Calculated properties

HSE06 on r2SCAN+rVV10 geometries gives sphalerite-type Al0.83Sc0.17N with Ga occupying 50% of the cation sublattice (0 GPa, Ga24Al16Sc8N48 quasirandom supercell, single configuration) (remark: not checked against measurements) a valence-band maximum relative to that of the wurtzite phase, aligned at the anions of -0.15 eV and a CBO with respect to the wurtzite phase (anion-aligned, positive if higher than in wurtzite) of -0.19 eV.
r2SCAN+rVV10//rev-vdW-DF2 predicts that N2H4* → 2 NH2* on (CH3)3CN-precovered Mo(110) (1.7 (CH3)3CN/nm²) (slab cell with a surface area of 1.75 nm²) (remark: not checked against measurements) has a reaction energy at infinite separation of the adsorbed species of -2.92 eV.
r2SCAN ΔSCF on r2SCAN+rVV10 geometries gives a surface Ti atom (bonded to 5 N, and to 2 C of the adsorbate; 0.3 Å above the adsorbate-free surface's top heavy atom) beside intact adsorbed tricarbonyl(2,3-dimethylbutadiene)ruthenium on clean TiN(100) (surface concentration Γ = 0.86 nm⁻²) (remark: its lab check passed, but had no case like this; its calibration, in a metal, may not carry over) a Ti 2p3/2 BE (vs. EF, one-point calibration to experiment) of 454.89 eV.
PBE0-D3(BJ)/SMD//B3LYP-D4 with no outer waters and a literature proton hydration energy predicts that the reaction [Ga(OH)(H2O)5]²⁺ ⇌ [Ga(OH)2(H2O)4]⁺ + H⁺ in aqueous solution (remark: the same calculation in ωB97M-V/SMD missed its lab check; the method's mean absolute error on like measurements is 4.1 log units) has a −log Ka at 25 °C of 1.1.
r²SCAN gives CoSi2 (cobalt disilicide) (Fm-3m) (CaF2-type, tensile loading along [100] at a fixed hydrostatic tensile stress of 2 GPa, remaining stresses relaxed, σ and ε referenced to the hydrostatic state) (remark: run without spin, though a magnetic state lies lower at the highest stress; past the first instability in r2SCAN) a ΔV/V0 at 45% tensile strain of 20.0 %, a ΔV/V0 at 47.5% tensile strain of 21.5 %, a ΔV/V0 at 50% tensile strain of 23.2 %, a ΔV/V0 at 52.5% tensile strain of 24.8 %, a ΔV/V0 at 55% tensile strain of 26.5 % and a ΔV/V0 at 57.5% tensile strain of 28.3 %.
HSE06 predicts that intralayer Hf interstitial in free-standing monolayer 1T-HfS2 (remark: a further charge may be stable) has a stable charge state at midgap Fermi level of 2 e, a maximum stable defect charge q_max of 2 e and a lowest thermodynamically stable charge state of 0.00 e.
optB88-vdW//rev-vdW-DF2 predicts that NH3* dissociation to NH2* + H* on NH/Rh(111) with 7.9 NH species/nm² (slab cell with a surface area of 1.01 nm²) (remark: the same calculation in rev-vdW-DF2 missed its lab check on clean surfaces' barriers; the layer rearranges into a higher form than its reference, and a lower one may exist; it binds differently on the clean surface) has a difference in gas-referenced transition-state energy between the covered and clean surfaces (covered − clean) of 0.68 eV.
B2GP-PLYP-D3(BJ)//ωB97X-D3(BJ) gives the fragmentation of gaseous AlH(NH2)2 into AlH(NH2) and NH2⁻ upon electron capture (remark: not checked against measurements) a thermodynamic threshold energy at 0 K of 3.92 eV.
transition-state theory on r2SCAN+rVV10 predicts that the reaction GaCH3(g) + H* → GaH(CH3)* (insertion in a surface bond) at a surface Si atom on H-covered Si(001)-2×1 (2.36 nm² cell) (remark: not checked against measurements) has a log10 reaction rate (s⁻¹ per free site, from the gas, 1 Torr, 400 °C) of 1.2, a log10 reaction rate (s⁻¹ per free site, from the gas, 1 Torr, 600 °C) of 1.5, a log10 reaction rate (s⁻¹ per free site, from the gas, 1 Torr, 800 °C) of 1.7, a log10 reaction rate (s⁻¹ per free site, from the gas, 1 Torr, 1000 °C) of 1.9, a log10 k for the surface reaction of the adsorbed reactant (k in s⁻¹, 400 °C) of 6.3 and a log10 k for the surface reaction of the adsorbed reactant (k in s⁻¹, 600 °C) of 7.5.
r2SCAN+rVV10 predicts that an unsupported 4-cation-layer (010) slab cleaved from ferroelectric o-HfO2 (Pca21) (top and bottom surfaces each with 2 adsorbed H2O per 26 Å² cell, polar direction c) (remark: not checked against measurements) has a mean cation Bader charge QB in cation layer 1 from the surface, averaged over the upper and lower faces of 2.66 e and a mean cation Bader charge QB in cation layer 2 from the surface, averaged over the upper and lower faces of 2.66 e.
r2SCAN + Boltzmann transport with electron-phonon scattering gives Li2CuSn (F-43m) (remark: this method missed its lab check) a phonon-limited electrical resistivity at 295 K of 7.33 μΩ·cm and a phonon-limited electron mean free path at 295 K, calculated as ρλ divided by the phonon-limited resistivity of 15.2 nm.
ωB97X-D3(BJ) predicts that the gas-phase addition OsO4 + SiH4 → OsO2(SiH3O)(OH) has a Hirshfeld partial charge on the Os atom of the first reactant of 0.97 e, a r(H-Si) for the reacting bond of reactant 2 of 1.48 Å and a second-reactant Mayer bond order for the H–Si bond that undergoes reaction of 0.96.
r²SCAN gives SnO2 (P42/mnm) with Mo on 3.12% of the Sn sites (8.6×10²⁰ cm⁻³) (periodic array of neutral dopants, at the undoped r2SCAN lattice, no spin-orbit coupling) (remark: not checked against measurements; dopant states pin the Fermi level, so the carrier count is an estimate) a zone-folding-corrected conduction-band group velocity relative to the undoped band's, at the Fermi level that one electron per dopant would give of 0.97, a Bloch spectral weight of the unfolded CB where EF would lie if each dopant donated one electron of 97 %, a relative Mo weight in conduction-band states at the one-electron-per-dopant filling level of 0.6 % and a wavefunction weight of the undoped conduction band on the replaced atom, at the nominal Fermi level for one electron per impurity atom of 1.7 %.
HSE06 gives LaAu (Cmcm) (r2SCAN cell and atomic positions, with b > c > a) a ballistic-limit conductance per cross-sectional area, current crossing the (001) plane of 0.383 ×10¹⁵ S/m², a ballistic-limit conductance per cross-sectional area, current crossing the (100) plane of 0.434 ×10¹⁵ S/m², a ballistic-limit conductance per cross-sectional area, current crossing the (010) plane of 0.413 ×10¹⁵ S/m², a ballistic-limit conductance per cross-sectional area, current crossing the (110) plane of 0.442 ×10¹⁵ S/m², a ballistic-limit conductance per cross-sectional area, current crossing the (101) plane of 0.446 ×10¹⁵ S/m² and a ballistic-limit conductance per cross-sectional area, current crossing the (011) plane of 0.387 ×10¹⁵ S/m².
r2SCAN+rVV10 predicts that MoO2Cl2 adsorbed on a full inhibitor layer of (dimethylamino)trimethylsilane (bound by SiMe3(NMe2) + H* → SiC3H9* + C2H7N; 2.5 per nm²) on (101)-oriented α-cristobalite SiO2 with single ≡Si–OH groups at a surface concentration of 4.9 nm⁻² (in-plane cell area 1.63 nm²) (remark: not checked against measurements) has an energy change on adsorption of the intact molecule (negative if bound) of -0.41 eV.
HSE06 on r2SCAN geometries gives an O atom (bonded to 3 In and 1 Ga; to 2 In and 1 Ga without the defect; 2.70 Å from the defect) at an O vacancy (charge +2; the missing O was bonded to 3 In and 1 Ga; nearest metals In at 2.3 Å, In at 2.3 Å, Ga at 2.5 Å, In at 2.6 Å and In at 3.4 Å) in amorphous In-Ga-Zn oxide (In:Ga:Zn = 5:1:3) (remark: such values missed their lab check; a learned potential made the glass) a NQCC C_Q for ¹⁷O of 3.34 MHz.
r2SCAN+rVV10 predicts that wurtzite AlN containing 41.7 at.% gadolinium relative to total cations (stress-free, Al28Gd20N48 SQS supercell, one configuration, monodomain) (remark: not checked against measurements) has a C11 of 215 GPa, a C12 of 116 GPa, a C13 of 118 GPa, a C33 of 210 GPa and a C44 of 59 GPa.
scalar-relativistic ωB97M-V gives an isolated Al⁰–V⁰ atom pair (lowest-energy electronic solution found, vs. two non-interacting atoms) (remark: not checked against measurements) an E_int at R = 1.6 Å of 5.241 eV, an E_int at R = 1.8 Å of 1.920 eV, an E_int at R = 2 Å of 0.032 eV and an E_int at R = 2.2 Å of -0.826 eV.
r²SCAN predicts that an O atom (bonded to 2 In and 2 Zn; 3.67 Å from the defect) at an O vacancy (charge 0; the missing O was bonded to 2 In and 2 Zn; nearest metals In at 1.7 Å, Zn at 1.9 Å, In at 2.1 Å, Zn at 2.1 Å and Ga at 3.4 Å) in low-density amorphous InGaZnO4 (5.24 g/cm³) (remark: such values missed their lab check; a learned potential made the glass; the sign means little, as η is near 1) has a NQCC C_Q for ¹⁷O of 2.48 MHz and an electric field gradient asymmetry parameter of 0.91.
rev-vdW-DF2 predicts that the conversion of ZnBr* + H* to Zn* + HBr* over the tungsten (110) surface (remark: this method puts whole depositions too far uphill) has a reaction energy at infinite separation of the adsorbed species of 1.98 eV.
RPBE//r2SCAN+rVV10 gives the reaction H* + H* → H2(g) (recombinative desorption) at the two atoms of one dimer (Si-H and Si-H) on H-covered Si(001)-2×1, with one Sb atom in the nearest like top site that isn't bonded to the site (no H on Sb, 2.36 nm² cell) (remark: r2SCAN+rVV10 missed its lab check on barriers) an activation energy barrier (Ea) of 2.53 eV and an Ea,rev (from adsorbed products) of 0.67 eV.
r2SCAN-D4//ωB97X-D3(BJ) gives the unimolecular decomposition of TiOBr(g) to TiO(g) and Br(g) (remark: not checked against measurements) a ΔE_diss(0 K) of 3.96 eV.
ωB97M-V//ωB97X-D3(BJ) predicts that the gas-phase dissociation InH2Et⁺ → InHEt + H⁺ (remark: not checked against measurements) has a dissociation energy D_0 of 8.30 eV.
optB88-vdW//rev-vdW-DF2 gives *CCC(CH3)CO → *CCC(CH2)CO + *H over Ru(10-15) (remark: the same calculation in rev-vdW-DF2 missed its lab check) a reaction barrier measured from the adsorbed reactant of 0.94 eV.